First-principles data

Compound; Symmetry; Case; Functional; Result
Hf2ZrNbTi4Si8; Pmm2; -; PET-OMat-S (machine-learned potential); highest zone-centre vibration of the computed cell 376.3 cm⁻¹
ZrNb3B8; No. 191; -; PET-MAD-S 1.6 (machine-learned potential); "highest zone-centre vibration of the computed cell 748.6 cm⁻¹; energy of mixing from ZrB2 and NbB2 in the P6/mmm structure -8.112 meV/atom"
ScAlN2; No. 123; -; r2SCAN; "highest zone-centre vibration of the computed cell 654.2 cm⁻¹; energy of mixing from ScN and AlN in the Fm-3m structure 221.8 meV/atom"
Be2SeS; No. 115; -; r2SCAN; "highest zone-centre vibration of the computed cell 647.2 cm⁻¹; energy of mixing from BeSe and BeS in the F-43m structure 15.78 meV/atom"
HfZr3O8; I-42m; -; PBE; "highest zone-centre vibration of the computed cell 688.5 cm⁻¹; energy of mixing from ZrO2 and HfO2 in the P42/nmc structure 0.614 meV/atom"
ZrTi2Se6; -; freestanding sheet; r2SCAN; highest zone-centre vibration of the computed cell 292.9 cm⁻¹
TiGe3O8; No. 3; -; PBEsol; "highest zone-centre vibration of the computed cell 781.4 cm⁻¹; energy of mixing from GeO2 and TiO2 in the Pbcn structure 10.50 meV/atom"
PbSnSe2; Pmm2; -; PET-OMAD-S (machine-learned potential); highest zone-centre vibration of the computed cell 137.9 cm⁻¹
YScPt2Bi2; No. 115; -; r2SCAN; "highest zone-centre vibration of the computed cell 212.3 cm⁻¹; energy of mixing from YPtBi and ScPtBi in the F-43m structure 9.552 meV/atom"
In3GaN4; No. 215; -; PET-OMat-S (machine-learned potential); "highest zone-centre vibration of the computed cell 569.4 cm⁻¹; energy of mixing from InN and GaN in the F-43m structure 29.68 meV/atom"
CuAu-ordered InGaSb2; -; -; MACE-MPA-0+D3(BJ) (machine-learned potential); "highest zone-centre vibration of the computed cell 202.2 cm⁻¹; energy of mixing from InSb and GaSb in the F-43m structure 6.068 meV/atom"
cubic ZnS; -; -; PBE; highest zone-centre vibration of the computed cell 312.1 cm⁻¹